Relaxed structures from a DFT study of Se on Si's site at the 90° Shockley partial in Si (Fd-3m)

They can include metastable forms and reference structures, such as a clean host or a free molecule. Learned potentials proposed many of the starting structures, and made any amorphous part.

The defect in the dipole's cell (SeSi575), relaxed in r2SCAN:
576
Lattice="18.8433 -18.9121 -0.0004 21.0148 18.9121 -0.0003 0 0 15.3992" pbc="T T T"
Si 23.088 -12.99 0.045
Si 18.68 -12.201 0.042
Si 25.259 -12.155 0.036
Si 11.947 -9.825 0.034
Si 14.186 -9.033 0
Si 9.705 -5.788 0.047
Si 30.754 5.98 0.014
Si 28.489 9.858 0.03
Si 15.169 12.172 0.038
Si 21.754 12.212 0.041
Si 17.345 12.999 0.043
Si 23.969 12.998 0.049
Si 21.016 -16.151 0.107
Si 16.583 -15.348 0.099
Si 16.467 -12.989 0.051
Si 7.474 -6.655 0.052
Si 9.695 -3.372 0.068
Si 31.779 -2.879 0.135
Si 5.068 -2.748 0.111
Si 35.392 2.759 0.127
Si 8.648 2.898 0.128
Se 30.776 3.414 0.101
Si 4.347 3.569 0.104
Si 33 6.696 0.052
Si 17.249 15.35 0.102
Si 23.872 15.358 0.096
Si 19.424 16.162 0.107
Si 37.962 -0.391 0.196
Si 2.486 0.403 0.199
Si 4.742 -0.392 0.264
Si 35.709 0.402 0.265
Si 9.091 0.619 0.533
Si 31.327 -0.599 0.559
Si 29.055 -0.59 1.441
Si 11.36 0.629 1.422
Si 15.741 -0.395 1.686
Si 22.407 -0.387 1.748
Si 18.002 0.396 1.747
Si 24.669 0.398 1.683
Si 26.371 -5.92 1.842
Si 26.43 -3.581 1.799
Si 13.147 -3.473 1.822
Si 19.897 -3.54 1.823
Si 28.643 -2.881 1.784
Si 15.447 -2.74 1.815
Si 22.131 -2.736 1.811
Si 18.279 2.745 1.81
Si 24.943 2.746 1.819
Si 11.775 2.911 1.782
Si 27.226 3.48 1.831
Si 13.989 3.598 1.798
Si 20.513 3.551 1.822
Si 14.052 5.936 1.839
Si 15.304 -9.832 1.932
Si 21.951 -9.842 1.917
Si 28.521 -9.795 1.862
Si 17.534 -9.051 1.918
Si 24.146 -9.035 1.905
Si 30.738 -6.783 1.859
Si 17.561 -6.688 1.874
Si 24.165 -6.691 1.863
Si 13.086 -5.853 1.878
Si 19.793 -5.899 1.864
Si 20.627 5.91 1.862
Si 27.334 5.857 1.868
Si 16.258 6.705 1.862
Si 22.86 6.701 1.871
Si 9.688 6.8 1.858
Si 16.28 9.049 1.905
Si 22.895 9.064 1.915
Si 11.904 9.812 1.863
Si 25.127 9.847 1.928
Si 18.477 9.854 1.916
Si 17.714 -16.143 2.036
Si 19.906 -15.348 2.026
Si 13.114 -13.004 1.996
Si 19.794 -12.992 1.974
Si 15.338 -12.201 1.972
Si 21.99 -12.196 1.964
Si 10.818 -9.025 1.961
Si 10.828 -6.62 1.961
Si 32.917 -5.978 1.969
Si 6.318 -5.887 1.983
Si 32.861 -3.646 2.047
Si 6.245 -3.514 2.023
Si 35.002 -2.775 2.041
Si 8.466 -2.649 2.03
Si 5.442 2.769 2.04
Si 7.569 3.662 2.041
Si 7.51 5.994 1.967
Si 29.594 6.624 1.963
Si 29.611 9.033 1.953
Si 18.442 12.208 1.964
Si 25.106 12.218 1.968
Si 20.64 13.003 1.972
Si 20.537 15.359 2.024
Si 22.734 16.152 2.03
Si 1.417 -0.4 2.119
Si 39.025 0.409 2.12
Si 34.272 3.544 2.062
Si 34.66 -0.434 2.209
Si 5.808 0.422 2.213
Si 32.145 2.602 2.199
Si 8.087 -0.311 2.392
Si 32.386 0.276 2.415
Si 12.372 -0.304 3.417
Si 28.033 0.322 3.424
Si 25.741 -0.394 3.59
Si 14.665 0.406 3.586
Si 29.645 -3.743 3.731
Si 16.549 -3.539 3.747
Si 23.2 -3.528 3.74
Si 18.809 -2.751 3.744
Si 25.422 -2.737 3.717
Si 12.024 -2.646 3.739
Si 19.076 -0.4 3.679
Si 21.33 0.407 3.679
Si 28.396 2.661 3.725
Si 14.994 2.75 3.715
Si 21.589 2.758 3.747
Si 17.215 3.541 3.739
Si 23.847 3.544 3.749
Si 10.773 3.759 3.732
Si 18.645 -9.839 3.849
Si 25.228 -9.823 3.835
Si 20.858 -9.046 3.837
Si 27.424 -9.048 3.79
Si 14.199 -6.666 3.808
Si 20.886 -6.688 3.794
Si 27.424 -6.729 3.77
Si 29.642 -6.048 3.771
Si 16.453 -5.901 3.794
Si 23.099 -5.884 3.783
Si 17.322 5.897 3.782
Si 23.967 5.907 3.788
Si 10.78 6.064 3.77
Si 12.998 6.743 3.769
Si 19.536 6.7 3.792
Si 26.225 6.672 3.801
Si 13.001 9.063 3.79
Si 19.569 9.059 3.836
Si 26.253 9.054 3.846
Si 15.198 9.837 3.835
Si 21.784 9.852 3.846
Si 16.47 -12.987 3.905
Si 23.087 -12.991 3.896
Si 18.682 -12.198 3.894
Si 25.259 -12.157 3.886
Si 11.934 -9.847 3.885
Si 14.173 -9.047 3.851
Si 7.475 -6.657 3.901
Si 9.705 -5.788 3.897
Si 9.695 -3.372 3.918
Si 30.739 3.375 3.922
Si 30.73 5.789 3.893
Si 32.958 6.667 3.908
Si 28.493 9.855 3.88
Si 15.169 12.171 3.888
Si 21.753 12.212 3.891
Si 17.344 12.998 3.898
Si 23.969 12.998 3.899
Si 23.872 15.358 3.947
Si 21.015 -16.151 3.96
Si 16.598 -15.345 3.964
Si 31.774 -2.891 3.986
Si 5.068 -2.748 3.961
Si 35.409 2.762 3.994
Si 8.648 2.898 3.978
Si 4.347 3.569 3.955
Si 17.249 15.347 3.961
Si 19.423 16.161 3.959
Si 4.742 -0.392 4.114
Si 37.955 -0.394 4.053
Si 2.486 0.403 4.05
Si 35.701 0.4 4.118
Si 31.321 -0.616 4.393
Si 9.09 0.619 4.383
Si 29.049 -0.616 5.275
Si 11.359 0.629 5.271
Si 15.74 -0.395 5.536
Si 24.667 0.406 5.537
Si 26.428 -3.587 5.649
Si 28.641 -2.898 5.632
Si 22.407 -0.384 5.599
Si 18.001 0.395 5.597
Si 11.774 2.911 5.63
Si 13.986 3.598 5.647
Si 28.522 -9.796 5.712
Si 30.737 -6.783 5.708
Si 17.56 -6.69 5.723
Si 24.164 -6.693 5.712
Si 13.085 -5.854 5.728
Si 19.793 -5.899 5.714
Si 26.369 -5.924 5.691
Si 13.147 -3.473 5.672
Si 19.898 -3.54 5.672
Si 15.446 -2.741 5.665
Si 22.134 -2.734 5.661
Si 18.274 2.745 5.662
Si 24.966 2.75 5.66
Si 27.271 3.482 5.662
Si 20.507 3.551 5.674
Si 14.052 5.937 5.689
Si 20.627 5.91 5.712
Si 27.337 5.861 5.722
Si 16.257 6.706 5.711
Si 22.862 6.7 5.719
Si 9.688 6.8 5.708
Si 11.904 9.813 5.713
Si 13.099 -13.017 5.838
Si 19.794 -12.992 5.826
Si 15.325 -12.208 5.821
Si 21.99 -12.196 5.815
Si 15.299 -9.837 5.781
Si 21.951 -9.843 5.767
Si 17.53 -9.053 5.768
Si 10.814 -9.026 5.81
Si 24.145 -9.036 5.755
Si 10.827 -6.621 5.81
Si 32.917 -5.981 5.82
Si 6.318 -5.888 5.831
Si 7.511 5.994 5.817
Si 29.596 6.623 5.803
Si 16.28 9.05 5.755
Si 29.611 9.029 5.804
Si 22.896 9.063 5.764
Si 25.129 9.846 5.776
Si 18.476 9.854 5.766
Si 18.442 12.207 5.816
Si 25.106 12.217 5.817
Si 20.639 13.004 5.823
Si 17.719 -16.142 5.896
Si 19.91 -15.347 5.882
Si 32.858 -3.65 5.898
Si 6.245 -3.515 5.872
Si 34.988 -2.759 5.89
Si 8.466 -2.649 5.88
Si 31.968 2.656 5.886
Si 5.444 2.769 5.89
Si 34.189 3.524 5.881
Si 7.571 3.662 5.891
Si 20.536 15.359 5.875
Si 22.733 16.151 5.88
Si 1.417 -0.401 5.97
Si 39.025 0.409 5.971
Si 34.622 -0.411 6.063
Si 5.809 0.422 6.063
Si 8.088 -0.311 6.242
Si 32.339 0.318 6.245
Si 12.371 -0.304 7.266
Si 28.039 0.314 7.27
Si 25.746 -0.394 7.436
Si 14.663 0.406 7.435
Si 19.076 -0.399 7.529
Si 21.33 0.41 7.529
Si 27.425 -9.046 7.639
Si 20.885 -6.689 7.643
Si 27.426 -6.726 7.62
Si 29.645 -6.047 7.622
Si 16.452 -5.902 7.643
Si 23.099 -5.885 7.632
Si 29.649 -3.741 7.584
Si 16.549 -3.539 7.596
Si 23.2 -3.529 7.589
Si 18.81 -2.75 7.593
Si 25.422 -2.738 7.566
Si 12.023 -2.646 7.588
Si 28.392 2.655 7.584
Si 14.988 2.75 7.564
Si 21.601 2.761 7.59
Si 17.206 3.541 7.586
Si 23.864 3.548 7.59
Si 10.774 3.759 7.582
Si 17.32 5.898 7.63
Si 23.968 5.911 7.639
Si 10.781 6.064 7.62
Si 12.998 6.743 7.619
Si 19.535 6.701 7.64
Si 13.002 9.063 7.639
Si 23.089 -12.99 7.745
Si 18.677 -12.201 7.743
Si 25.26 -12.156 7.736
Si 11.931 -9.85 7.733
Si 18.642 -9.841 7.698
Si 25.229 -9.822 7.685
Si 14.17 -9.048 7.7
Si 20.856 -9.047 7.686
Si 7.475 -6.657 7.75
Si 14.198 -6.667 7.657
Si 9.705 -5.788 7.746
Si 30.72 5.793 7.742
Si 26.223 6.676 7.652
Si 19.569 9.059 7.685
Si 26.254 9.056 7.696
Si 15.198 9.837 7.686
Si 21.783 9.853 7.694
Si 28.494 9.855 7.728
Si 15.168 12.171 7.739
Si 21.753 12.213 7.74
Si 17.341 13.004 7.746
Si 23.969 12.998 7.748
Si 21.022 -16.151 7.811
Si 16.561 -15.349 7.803
Si 16.462 -12.989 7.752
Si 9.695 -3.372 7.768
Si 31.775 -2.88 7.834
Si 5.068 -2.747 7.81
Si 35.361 2.76 7.823
Si 8.65 2.898 7.828
Si 30.725 3.377 7.778
Si 4.352 3.57 7.806
Si 32.95 6.664 7.753
Si 17.241 15.356 7.807
Si 23.872 15.358 7.796
Si 19.418 16.163 7.808
Si 37.947 -0.391 7.9
Si 2.487 0.403 7.9
Si 4.743 -0.392 7.964
Si 35.687 0.403 7.966
Si 31.333 -0.601 8.243
Si 9.091 0.619 8.232
Si 29.058 -0.613 9.126
Si 11.36 0.629 9.121
Si 15.738 -0.395 9.385
Si 22.407 -0.386 9.446
Si 17.998 0.396 9.445
Si 24.668 0.405 9.385
Si 26.371 -5.922 9.54
Si 26.43 -3.583 9.499
Si 13.147 -3.473 9.521
Si 19.897 -3.541 9.521
Si 28.645 -2.896 9.484
Si 15.446 -2.741 9.514
Si 22.133 -2.735 9.51
Si 18.27 2.745 9.504
Si 24.96 2.751 9.51
Si 11.774 2.911 9.482
Si 27.265 3.482 9.514
Si 13.987 3.599 9.499
Si 20.501 3.551 9.511
Si 14.052 5.937 9.539
Si 15.297 -9.838 9.629
Si 21.951 -9.843 9.616
Si 28.522 -9.796 9.562
Si 17.529 -9.054 9.617
Si 24.146 -9.035 9.604
Si 30.738 -6.783 9.558
Si 17.559 -6.691 9.573
Si 24.165 -6.691 9.562
Si 13.084 -5.854 9.577
Si 19.792 -5.9 9.563
Si 20.625 5.91 9.559
Si 27.335 5.862 9.573
Si 16.257 6.706 9.561
Si 22.858 6.703 9.566
Si 9.689 6.8 9.557
Si 16.28 9.049 9.605
Si 22.895 9.066 9.612
Si 11.905 9.813 9.563
Si 25.127 9.849 9.624
Si 18.476 9.856 9.615
Si 17.705 -16.141 9.731
Si 19.901 -15.348 9.723
Si 13.095 -13.016 9.684
Si 19.794 -12.992 9.672
Si 15.323 -12.208 9.67
Si 21.99 -12.197 9.663
Si 10.814 -9.025 9.658
Si 10.827 -6.62 9.659
Si 32.916 -5.976 9.669
Si 6.317 -5.884 9.678
Si 32.854 -3.643 9.747
Si 6.245 -3.512 9.72
Si 34.986 -2.755 9.743
Si 8.466 -2.649 9.729
Si 5.447 2.769 9.74
Si 34.18 3.525 9.737
Si 7.573 3.662 9.741
Si 7.511 5.994 9.666
Si 29.594 6.63 9.651
Si 29.609 9.035 9.655
Si 18.44 12.211 9.664
Si 25.106 12.219 9.666
Si 20.638 13.005 9.672
Si 20.534 15.361 9.724
Si 22.732 16.152 9.729
Si 1.414 -0.4 9.817
Si 39.02 0.41 9.818
Si 31.956 2.659 9.757
Si 34.621 -0.408 9.918
Si 5.81 0.422 9.912
Si 8.089 -0.311 10.092
Si 32.337 0.323 10.109
Si 12.373 -0.303 11.116
Si 28.039 0.313 11.12
Si 25.744 -0.396 11.285
Si 14.665 0.407 11.286
Si 29.648 -3.742 11.436
Si 16.548 -3.539 11.445
Si 23.199 -3.529 11.439
Si 18.808 -2.751 11.441
Si 25.421 -2.74 11.416
Si 12.024 -2.645 11.438
Si 19.073 -0.4 11.376
Si 21.326 0.407 11.375
Si 28.377 2.657 11.438
Si 14.994 2.751 11.414
Si 21.577 2.759 11.429
Si 17.215 3.541 11.437
Si 23.826 3.552 11.421
Si 10.774 3.76 11.433
Si 18.643 -9.84 11.546
Si 25.228 -9.823 11.534
Si 14.172 -9.046 11.55
Si 20.857 -9.047 11.535
Si 27.425 -9.047 11.488
Si 14.198 -6.666 11.507
Si 20.885 -6.689 11.492
Si 27.426 -6.727 11.469
Si 29.645 -6.047 11.472
Si 16.452 -5.901 11.492
Si 23.099 -5.885 11.481
Si 17.321 5.897 11.481
Si 23.961 5.913 11.485
Si 10.781 6.065 11.471
Si 12.999 6.744 11.469
Si 19.536 6.7 11.49
Si 26.217 6.681 11.498
Si 13.002 9.064 11.49
Si 19.57 9.059 11.534
Si 26.25 9.06 11.544
Si 15.198 9.838 11.535
Si 21.784 9.853 11.543
Si 16.571 -15.347 11.648
Si 16.467 -12.987 11.598
Si 23.088 -12.991 11.594
Si 18.68 -12.2 11.59
Si 25.26 -12.156 11.585
Si 11.932 -9.846 11.582
Si 7.473 -6.649 11.597
Si 9.706 -5.786 11.596
Si 9.696 -3.37 11.618
Si 30.709 3.392 11.641
Si 30.72 5.804 11.589
Si 32.954 6.669 11.602
Si 28.488 9.867 11.572
Si 15.169 12.172 11.587
Si 21.754 12.212 11.59
Si 17.342 13.005 11.596
Si 23.969 12.999 11.598
Si 23.872 15.358 11.645
Si 21.016 -16.151 11.655
Si 31.775 -2.879 11.688
Si 5.068 -2.748 11.659
Si 2.488 0.403 11.747
Si 35.373 2.761 11.666
Si 8.65 2.898 11.679
Si 4.347 3.569 11.652
Si 17.242 15.358 11.657
Si 19.42 16.163 11.658
Si 4.743 -0.392 11.812
Si 37.95 -0.391 11.751
Si 35.692 0.405 11.818
Si 31.325 -0.598 12.102
Si 9.091 0.619 12.083
Si 29.046 -0.622 12.979
Si 11.36 0.629 12.972
Si 15.74 -0.395 13.235
Si 24.661 0.404 13.23
Si 26.423 -3.591 13.349
Si 28.638 -2.903 13.335
Si 22.402 -0.385 13.294
Si 18.002 0.396 13.297
Si 24.915 2.755 13.335
Si 11.776 2.911 13.332
Si 27.186 3.49 13.322
Si 13.989 3.598 13.348
Si 28.522 -9.794 13.412
Si 30.737 -6.781 13.41
Si 17.561 -6.688 13.422
Si 24.162 -6.695 13.411
Si 13.086 -5.852 13.427
Si 19.793 -5.899 13.412
Si 26.368 -5.927 13.389
Si 13.148 -3.472 13.371
Si 19.895 -3.54 13.37
Si 15.447 -2.74 13.364
Si 22.129 -2.736 13.359
Si 18.278 2.745 13.359
Si 20.512 3.551 13.369
Si 14.053 5.937 13.389
Si 20.626 5.91 13.41
Si 27.323 5.865 13.418
Si 16.258 6.706 13.411
Si 22.859 6.702 13.418
Si 9.688 6.801 13.408
Si 11.904 9.814 13.413
Si 13.113 -13.002 13.528
Si 19.793 -12.993 13.522
Si 15.338 -12.201 13.518
Si 21.989 -12.197 13.512
Si 15.303 -9.831 13.478
Si 21.949 -9.844 13.465
Si 17.533 -9.051 13.466
Si 10.816 -9.024 13.508
Si 24.144 -9.038 13.454
Si 10.828 -6.619 13.509
Si 32.917 -5.977 13.518
Si 6.318 -5.886 13.531
Si 32.044 2.643 13.525
Si 7.51 5.994 13.516
Si 29.58 6.65 13.477
Si 16.281 9.05 13.455
Si 29.603 9.05 13.501
Si 22.895 9.065 13.463
Si 25.127 9.848 13.475
Si 18.477 9.854 13.464
Si 18.443 12.207 13.512
Si 25.106 12.219 13.517
Si 20.64 13.004 13.521
Si 17.711 -16.142 13.579
Si 19.905 -15.348 13.572
Si 32.857 -3.646 13.597
Si 6.245 -3.514 13.572
Si 34.987 -2.755 13.594
Si 8.466 -2.649 13.579
Si 5.443 2.769 13.588
Si 34.224 3.543 13.59
Si 7.57 3.662 13.59
Si 20.537 15.36 13.572
Si 22.734 16.152 13.578
Si 1.419 -0.4 13.665
Si 39.029 0.411 13.665
Si 34.628 -0.404 13.769
Si 5.808 0.422 13.762
Si 8.088 -0.311 13.942
Si 32.343 0.318 13.968
Si 12.373 -0.304 14.966
Si 27.988 0.264 14.968
Si 25.714 -0.434 15.128
Si 14.665 0.406 15.136
Si 19.078 -0.398 15.228
Si 21.333 0.41 15.228
Si 28.096 2.58 15.245
Si 27.424 -9.045 15.339
Si 20.879 -6.696 15.343
Si 27.426 -6.724 15.32
Si 29.644 -6.042 15.324
Si 16.458 -5.895 15.342
Si 23.09 -5.897 15.331
Si 29.649 -3.736 15.289
Si 16.552 -3.534 15.295
Si 23.182 -3.547 15.288
Si 25.397 -2.767 15.265
Si 18.812 -2.748 15.292
Si 12.024 -2.646 15.288
Si 14.994 2.75 15.265
Si 21.598 2.762 15.291
Si 17.215 3.54 15.288
Si 23.857 3.55 15.291
Si 10.774 3.759 15.282
Si 17.322 5.897 15.331
Si 23.963 5.911 15.339
Si 10.78 6.064 15.32
Si 12.999 6.742 15.318
Si 19.536 6.7 15.341
Si 13.002 9.063 15.339
Si 18.641 -9.842 15.397
Si 25.228 -9.822 15.384
Si 20.854 -9.052 15.386
Si 14.205 -6.656 15.357
Si 26.218 6.679 15.351
Si 19.57 9.058 15.384
Si 26.25 9.058 15.396
Si 15.198 9.838 15.385
Si 21.785 9.852 15.395
